Compound	System	Method	Remark	Result
oxygen at the Σ5 (310)[001] symmetric tilt grain boundary in fcc aluminum	lowest-energy interstitial site, one solute atom per 1.01 nm²	r2SCAN meta-GGA	this method missed its lab check	solute trapping energy relative to an interstitial site in bulk Al, negative if trapped -0.20 eV
H at the coincidence interface of Al(111) with Ti-terminated TiN(111)	one solute atom per 0.90 nm², matched at 13:12 surface cells, rotated by 16.1°, TiN strained by -1.7% and -1.7%	RPBE	not checked against measurements; an idealized interface, with no sites tried inside the TiN	minimum segregation energy over all sites, relative to an interstitial site in bulk Al (negative if bound) -0.62 eV
H at the coincidence interface of Al(111) with Al2-terminated α-Al2O3(0001)	substituting at the Al site of greatest compression, areal density one solute per 0.83 nm², 3:1 cell matching, rotation angle 30°, Al2O3 in-plane strains of 2.8% and 2.8%	r2SCAN meta-GGA	not checked against measurements; an idealized interface, with no sites tried inside the Al2O3; the interface's composition is only metastable; the solute relaxes over 1 Å off that site	solute trapping energy relative to an interstitial site in bulk Al, negative if trapped 0.38 eV